Calculated properties

According to LAK, alpha-quartz SiO2 (remark: doubtful: it includes the strain energy of another functional's geometry) has a ΔE relative to Cc of -12.90 meV/atom.
At the PBE+D3(BJ) level, Al2 As1 P1 (space group #160) (remark: doubtful: it includes the strain energy of another functional's geometry) shows a ΔE relative to Cc of 4.29 meV/atom.